According to PET-OMat-S (machine-learned potential), CaMgAgY in F-43m (+1.2% strain applied along the [110] axis) has a lowest optical phonon at the zone centre (negative if imaginary) of 65.05 cm⁻¹.